Within r²SCAN on r²SCAN+rVV10 geometries, a free-standing (101) slab of polar orthorhombic (Pca21) Hf₀.₅Zr₀.₅O₂ with 8 cation layers (P ∥ c, Hf/Zr layer-ordered, ε = +1.5% biaxial, 1 OH⁻ on the +P face and 1 H⁺ on the −P face per 38 Å²) (remark: not checked against measurements; sensitive to the arrangement of H) is found to have an electron potential energy in vacuum outside the positive polar surface minus that outside the negative one of 1.53 eV.